formula	space group	system	method	remark	ρ(300 K) [μΩ-cm]	measured
NbCuIn2	P4/mmm, #123	-	GGA-PBEsol	-	9	-
Mo4RhPt3	Amm2, #38	-	GGA-PBEsol	-	14	-
Ta3W2Ti	P4/mmm, #123	-	r²SCAN	-	29	-
TiRuPt	P63/mmc, #194	-	r²SCAN	-	34	-
PtPd3Ge2Si2	Amm2	-	r²SCAN	-	11	-
LaPdGa2Si	I4mm, #107	-	r²SCAN	-	25	-
RhPdZnGa	P4mm, #99	-	r²SCAN	-	9	-
SrCa	R-3m, #166	in the BaCa lattice	GGA-PBEsol	-	23	-
HfNbMo2N4	P3m1, #156	-	GGA-PBEsol	doubtful	92	-
TiWCN	Pmn21, #31	-	GGA-PBEsol	-	65	-
Mg5PdAl	P4/mmm	-	r²SCAN	-	7	-
La3CuAl3Si2	P-62m, #189	-	GGA-PBEsol	-	86	-
ZrRhPtIn	I-4m2, #119	-	GGA-PBEsol	doubtful	30	-
Ni6Ge2Si	P-6, #174	-	r²SCAN	-	15	-
Nb2Ni	I4/mcm, #140	-	GGA-PBEsol	-	61	-
Ti4RuPd	P4/mmm, #123	-	GGA-PBEsol	-	19	-
AlB2-type ZrB2	-	-	r²SCAN	-	5	resistivity 9.2 μΩ cm (AlB2 type, 293 K)
HfSb2	P4/nmm, #129	-	GGA-PBEsol	-	33	-
CaTiPd2	P4/mmm	-	r²SCAN	-	22	-
Hf4InGaN2	P-6m2, #187	-	r²SCAN	-	28	-
Mo2CoB2	Immm, #71	-	r²SCAN	-	20	-
Zr2AlC	P63/mmc, #194	in the Ta2AlC lattice	r²SCAN	-	29	-
ScSbTe	P4/nmm	on the lattice of ScSbSe	GGA-PBEsol	-	12	-
Mo3Al5	Cmmm, #65	-	r²SCAN	-	44	-
Pd2Au2Al	I4/mmm, #139	-	GGA-PBEsol	-	6	-
Mo5Cu	P4/mmm, #123	-	r²SCAN	-	40	-
LaAg4In2	I4/mmm, #139	-	r²SCAN	-	26	-
YScAg	I4mm, #107	-	r²SCAN	doubtful	150	-
PtPd5As	P4/mmm, #123	-	GGA-PBEsol	-	11	-
NbMoN	Pmn21, #31	-	GGA-PBEsol	-	34	-
BaIrNiAu	R3m, #160	in the BaIrNiCu lattice	GGA-PBEsol	-	20	-
TiIn	P4/mmm, #123	-	r²SCAN	-	16	-